Relaxed structures from a DFT study of C on Si's site next to F on C's site in SiC (P63mc); 4H polytype, on the C site with 4 Si at 1.88 to 1.90 Å and the Si site with 4 C at 1.89 to 1.90 Å

They can include metastable forms, forms that only their symmetry keeps from distorting, and reference structures, such as a clean host or a free molecule. Many lattices were held, and may come from another functional. Learned potentials proposed many of the starting structures, and made any amorphous part.

A supercell with the defect (80 C, 1 F and 79 Si atoms, charge -1), relaxed in r2SCAN:
160
Lattice="-6.1558 10.6622 0 7.6948 -2.6655 -10.0772 -12.3116 -5.3311 0" pbc="T T T"
Si -3.069 0.04 -10.068
Si -0.021 5.299 -10.067
Si -1.289 2.525 -10.038
Si -4.656 2.884 -9.994
Si -3.281 5.244 -9.994
C -6.156 -5.337 -8.207
C -3.084 -5.33 -8.203
C -7.687 -2.66 -8.206
C -4.615 -2.661 -8.206
C -1.536 -2.657 -8.202
C 1.542 -2.668 -8.183
C 4.614 -2.682 -8.188
C -9.233 0.001 -8.193
C -6.149 0.014 -8.19
C -3.075 0.006 -8.183
C 0.013 -0.007 -8.184
C 3.088 -0.005 -8.192
C -10.778 2.657 -8.201
C -7.701 2.669 -8.188
C -1.535 2.661 -8.2
C 1.555 2.659 -8.187
C -6.165 5.339 -8.181
C -0.002 5.321 -8.179
C -4.635 2.68 -8.123
C -3.097 5.335 -8.122
Si -4.62 -6.227 -7.573
Si -6.154 -3.554 -7.577
Si -3.076 -3.549 -7.574
Si -0.004 -3.549 -7.552
Si -7.688 -0.884 -7.566
Si -4.616 -0.889 -7.553
Si -1.537 -0.888 -7.555
Si 4.625 -0.897 -7.557
Si -9.238 1.779 -7.559
Si 3.094 1.773 -7.56
Si -7.705 4.447 -7.55
Si 1.544 4.439 -7.557
Si -0.001 7.103 -7.555
Si 1.551 -0.894 -7.55
Si -6.166 1.78 -7.538
Si -3.09 1.775 -7.549
Si 0.02 1.766 -7.546
Si -1.546 4.445 -7.55
Si -4.634 4.451 -7.503
Si -3.077 7.111 -7.534
C -7.676 -6.21 -5.673
C -9.231 -3.554 -5.668
C -6.172 -3.544 -5.705
C -3.061 -3.543 -5.703
C -10.772 -0.89 -5.663
C -7.697 -0.886 -5.671
C -4.621 -0.908 -5.67
C -1.536 -0.891 -5.66
C 1.549 -0.886 -5.657
C -12.312 1.775 -5.659
C -9.238 1.778 -5.664
C -3.08 1.768 -5.653
C 0 1.775 -5.66
C -10.775 4.424 -5.703
C -7.711 4.448 -5.667
C -1.543 4.434 -5.655
C -6.154 7.112 -5.656
C -6.167 1.772 -5.646
C -4.629 4.449 -5.623
C -3.069 7.121 -5.639
Si -7.689 -2.665 -5.053
Si -9.207 -5.331 -5.043
Si -6.096 -5.292 -5.036
Si -10.767 -2.668 -5.041
Si -4.619 -2.736 -5.036
Si -1.546 -2.671 -5.041
Si -9.23 0.004 -5.042
Si -6.147 -0.015 -5.041
Si -3.091 -0.028 -5.036
Si 0.004 -0.007 -5.036
Si -13.833 2.693 -5.029
Si -10.773 2.676 -5.044
Si -7.702 2.679 -5.039
Si -4.624 2.66 -5.028
Si -1.544 2.656 -5.032
Si -6.18 5.331 -5.03
Si -3.079 5.339 -5.027
Si 0 5.331 -5.038
Si -9.291 5.364 -5.046
Si -4.613 8 -5.029
C -10.769 6.217 -3.307
C -9.192 -5.322 -3.154
C -4.629 -2.845 -3.169
C -10.773 -2.667 -3.155
C -7.698 -2.661 -3.162
C -12.311 0.002 -3.151
C -9.236 0.005 -3.153
C -6.142 -0.035 -3.152
C 0.007 -0.011 -3.15
C -7.704 2.684 -3.152
C -12.164 5.432 -3.166
C -9.37 5.409 -3.189
C -3.098 -0.064 -3.141
C -1.545 2.644 -3.147
C -13.81 2.718 -3.136
C -10.769 2.682 -3.146
C -4.615 2.653 -3.142
C -6.185 5.328 -3.145
C -3.071 5.342 -3.141
C -7.703 7.982 -3.144
C -4.611 8.002 -3.141
Si -10.757 -4.446 -2.524
Si -7.626 -4.426 -2.524
Si -3.134 -1.882 -2.506
Si -12.316 -1.783 -2.523
Si -9.233 -1.773 -2.524
Si -6.133 -1.842 -2.524
Si -1.553 0.849 -2.52
Si -13.832 0.923 -2.519
Si -10.771 0.907 -2.521
Si -7.689 0.884 -2.528
Si -4.616 0.861 -2.518
Si -15.371 3.57 -2.518
Si -9.251 3.607 -2.529
Si -6.158 3.551 -2.522
Si -3.075 3.552 -2.519
Si -12.252 3.658 -2.505
Si -7.753 6.207 -2.526
Si -4.626 6.222 -2.523
Si -6.165 8.872 -2.516
F -10.152 5.887 -0.843
C -10.798 -4.443 -0.63
C -12.327 -1.777 -0.633
C -9.27 -1.753 -0.63
C -6.219 -1.753 -0.627
C -1.569 0.847 -0.627
C -13.822 0.934 -0.628
C -10.778 0.92 -0.627
C -7.686 0.875 -0.632
C -4.615 0.867 -0.623
C -9.176 3.496 -0.619
C -6.129 3.539 -0.623
C -15.385 3.571 -0.624
C -3.066 3.559 -0.628
C -12.255 3.697 -0.597
C -7.602 6.196 -0.615
C -4.581 6.223 -0.63
C -13.919 6.265 -0.628
C -9.321 8.76 -0.598
C -6.174 8.87 -0.623
Si -10.792 -2.663 -0.008
Si -7.745 -2.635 0.001
Si -3.11 -0.074 0
Si -15.358 0.018 -0.011
Si -12.308 0.013 -0.009
Si -9.242 0.019 -0.008
Si -6.16 -0.006 -0.001
Si -7.656 2.624 0
Si -1.548 2.645 -0.01
Si -16.924 2.669 -0.004
Si -13.812 2.734 0
Si -4.596 2.65 -0.003
Si -15.412 5.344 -0.002
Si -6.087 5.319 0
Si -6.173 10.647 -0.008
